Q: What does r²SCAN give for Si-site Ga (GaSi) (9-fold site) in Nb<sub>5</sub>Si<sub>3</sub> (Fmmm) (substituted fraction x = 1/12)?
A: The lattice constant a is 9.325 Å, the lattice constant b is 9.326 Å, the lattice constant c is 11.90 Å, the mean distance from the doped site to its 9 nearest neighbours is 2.625 Å and the change in volume per atom is 0.432 %.